CdHg3S3Te (Pmn21) by hybrid DFT (HSE06) => formation energy from the elements -0.36 eV atom⁻¹
YZrO2 (P4/mmm) by r²SCAN+D3(BJ) => basal-plane resistivity scaling figure of merit (ρ_0λ) 7.472 10⁻¹⁶ Ω m², ρ × λ parallel to the c axis 9.104 10⁻¹⁶ Ω m²
SrMg3SnN4 (Cm) by DFT (r2SCAN) => volume per atom 14.1 Å3/atom
Sn2Sc2Se5 (P-3m1) by rev-vdW-DF2 => density of states within about 0.2 eV of the Fermi energy 0.077 states/eV per atom
η-AuSn4 (Ccce), +0.8% biaxial strain in the (001) plane by HSE03+SOC => density of states within about 0.2 eV of the Fermi energy 0.412 states/eV per atom, total energy per atom referenced to zero strain 1.126 meV per atom, mean in-plane stress (negative in compression) 0.784 GPa
ordered Ta0.5Nb0.5Mo (C2/m) by DFT (PBEsol) => electron-phonon resistivity at 300 K 5.1 μΩ-cm
P2Sb2S3 (R-3m) by HSE06+D3(BJ) => calculated VBM–CBM gap 0.00 eV
Ga5P3Se3 (Pmm2) by HSEsol => electron effective mass m* 0.21 m₀